We ran PET-OMat-S (machine-learned potential) on Au3 In8 Pd2 (Cmmm) (remark: without LO-TO splitting) and found that its highest phonon wavenumber at q = 0 (without LO–TO splitting) is 156 1/cm.
We ran r2SCAN+D3(BJ) on an ultrathin sheet of Mo1 Re1 S3 Se1 (P2/m) (2L) and found that its average nearest-neighbor distance is 2.399 Å, its separation of the outermost nuclei along the surface normal is 9.414 Å and its mean interlayer spacing ⟨d⟩ is 6.190 Å.
We ran SevenNet-l3i5 (machine-learned potential) on O1 Si1 Ti3 (Cmcm) and found that its bulk modulus K is 168 GPa.
When Ir substituting for Pt in SrPt2Cd4 (P42/mnm) (1 in 8) is calculated with HISS, the density of electronic states g(E) within roughly 0.4 eV on either side of the Fermi level is 0.304 states/eV per atom.
We ran r2SCAN meta-GGA on a N-for-O substitution (N_O) (site 2 of 6) in Nb1 O5 Ta1 (C2) (dopant: N, 5%) and found that its lattice parameter along the a axis is 12.89 Å, its unit cell dimension b is 4.883 Å, its unit-cell edge length c is 5.559 Å, its average nearest-neighbor distance at the 2-coordinate dopant site is 1.981 Å and its relative variation of the volume per atom is 0.711 %.
When Cu3 Ni2 Pt1 (R-3m) is calculated with GGA-PBEsol, the enthalpy of formation is -0.03 eV/atom.
When a Ga-for-Zn substitution (Ga_Zn) (next to 4 Al, 4 Ta and 4 Zn) in Al3 Ta2 Zn3 (Pmmm) (substituted fraction x = 1/12) is calculated with TM, the density of electronic states g(E) within roughly 0.4 eV on either side of the Fermi level is 0.362 states/eV per atom.
We ran DFT-LDA on a thin (100)-oriented layer of Ir3 Mg2 Zn6 (thickness ≈ 9 Å, indices referred to the ordered cell, Cd substituted for the outermost Mg) and found that its density of electronic states g(E) within roughly 0.2 eV on either side of the Fermi level is 0.434 states/eV per atom.
We ran optB88-vdW on the (001) surface of Sc6Ru5Ge (Immm) (20.2 Å film) and found that its density of electronic states g(E) within roughly 0.2 eV on either side of the Fermi level is 0.637 states/eV per atom.
When the (010) surface of Al2 In1 P3 (Cc) (17.8 Å thin film) is calculated with r2SCAN+D4, the ionisation energy is 5.75 eV.
When a Ge-for-Ni substitution (Ge_Ni) in Mg1 Ni2 O4 (Cmcm) (substituted fraction x = 1/12) is calculated with HSEsol, the total magnetic moment per cell is 12 μB and the largest atomic spin magnetic moment is 1.623 μB.
We ran GGA-PBEsol on Ag1 In1 O8 S2 (C2/m) and found that its electron effective mass m* is 0.49 m0.
We ran r2SCAN+D3(BJ) on Sb substituting for S (site 2 of 2) in Sc3InS6 (R3) (1 in 24) (remark: doubtful: it includes the strain energy of another functional's geometry) and found that its substitutional energy is 3.52 eV.
When the (110) surface of CoNi3Cu2 (P4mm) (3.5 Å film) is calculated with GGA-PBEsol, the density of electronic states g(E) within roughly 0.2 eV on either side of the Fermi level is 1.374 states/eV per atom and the largest atomic spin magnetic moment is 1.855 μB.
When a neutral B interstitial defect (B_i) in N5 Ta4 V1 (P-6m2) (40-atom cell, chemical potentials of the pure elements) is calculated with GGA-PBEsol, the energy of formation is 3.99 eV.
We ran BLYP on a Re-for-Al substitution (Re_Al) in NiAs-type aluminum arsenide (substituted fraction x = 1/36) (remark: doubtful) and found that its density of electronic states g(E) within roughly 0.4 eV on either side of the Fermi level is 0.289 states/eV per atom.
We ran r2SCAN meta-GGA on the (100) surface of Al1 Ga2 Sb3 (Cmc2_1) (13.0 Å thin film) and found that its γ_surf is 0.48 J m-2.
We ran HSE06 hybrid DFT on the (010) surface of Cl4 Hg1 K2 (C2/m) (10.4 Å thin film) and found that its theoretical Eg (direct) is 4.189 eV.
We ran r2SCAN-L on Mo2 S1 Te3 (Pm) (remark: doubtful: it includes the strain energy of another functional's geometry) and found that its enthalpy of formation is -0.44 eV/atom.
When the (110) surface of Z phase (TaCrN) (8.5 Å thin film) is calculated with r2SCAN meta-GGA, the γ_surf is 2.41 J m-2.
We ran GGA-PBEsol on a Ga-for-Ge substitution (Ga_Ge) (site 1 of 3) in Ge3 Si1 Sr4 (Pmm2) (substituted fraction x = 1/12) and found that its density of electronic states g(E) within roughly 0.4 eV on either side of the Fermi level is 0.409 states/eV per atom.
When the (100) surface of Cu1 Eu1 O1 Se1 (P4/nmm) (3.9 Å thin film) is calculated with GGA-PBEsol, the WF is 5.02 eV.
We ran BEEF-vdW on HfTaSnSe6 (P3m1) and found that its density of electronic states g(E) within roughly 0.4 eV on either side of the Fermi level is 0.259 states/eV per atom.
When a Nb-for-Ti substitution (Nb_Ti) (8-fold site) in hexagonal pentatitanium trisilicide (substituted fraction x = 1/30) is calculated with PET-OMAD-S (machine-learned potential), the substitutional energy is 0.21 eV.
When a neutral Np antisite on the Al site (Np_Al) in Al3 Np1 (Pm-3m) (32-atom simulation cell, Al-rich chemical potentials) is calculated with PET-OMat-S (machine-learned potential), the energy of formation is 0.77 eV.
When Ir5 La8 Ni1 (I-4) is calculated with HSE06 hybrid DFT, the density of electronic states g(E) within roughly 0.4 eV on either side of the Fermi level is 0.413 states/eV per atom.
When Co3 Ni1 Sn2 Y4 (Cm) is calculated with PET-OMat-S (machine-learned potential), the enthalpy of formation is -0.47 eV/atom.
We ran r2SCAN+rVV10 on the (010) surface of Co1 Hf6 Pd2 (Amm2) (20.6 Å thin film) (remark: doubtful: it includes the strain energy of another functional's geometry) and found that its γ_surf is 1.82 J m-2.
We ran r2SCAN meta-GGA on a vanadium-for-Nb substitution in Nb1 Ru2 Ti1 (P4/mmm) (substituted fraction x = 1/8) (remark: doubtful: the cells may differ in a second way, such as a distortion that only some of them made, so their differences needn't come from the stated change) and found that its average nearest-neighbor distance at the 14-coordinate dopant site is 2.850 Å.
When an ultrathin sheet of Nb1 Se1 Te1 (R3m) (1-layer) is calculated with HSE06+D3(BJ) (remark: doubtful: it includes the strain energy of another functional's geometry), the enthalpy of formation is -0.52 eV/atom.
When Mn5 Nb1 Ni2 Ta4 (C2/m) is calculated with HSE06 hybrid DFT, the density of electronic states g(E) within roughly 0.4 eV on either side of the Fermi level is 0.551 states/eV per atom and the energy of mixing ΔE_mix (reference states: Ta2Nb3Ni and Ta2Mn3Ni, both in space group R-3m) is 15.76 meV per atom.
We ran WC on the (001) surface of In2 Ni2 Sr1 (C2/m) (9.6 Å thin film) (remark: doubtful: it includes the strain energy of another functional's geometry) and found that its γ_surf is 1.24 J m-2.